Computed values

Within r2SCAN meta-GGA, YCuZnAl2 (space group I4mm) is found to have a phonon-limited resistivity at 300 K of 9.5 μΩ cm.

Within SCAN, BeZnS2 (space group P-4m2) (at 3 GPa) is found to have a volume of 16.2 Å³ per atom.